[r²SCAN] Y2Pt8B (space group Amm2): width of the hyperbolic region = 0.00 eV, average interband ε₂ between 800 and 2500 nm = 47
[r²SCAN] In5Ga2Sn4 (space group P2/m): free-carrier plasma frequency = 6.51 eV, rms Fermi velocity ⟨v_F²⟩^(1/2) = 9.65 ×10⁵ m/s, ρλ = 12.0 ×10⁻¹⁶ Ω m², minimum plasma frequency = 5.67 eV, maximum Drude plasma frequency = 7.54 eV, ρλ product along the best axis = 9.33 ×10⁻¹⁶ Ω m²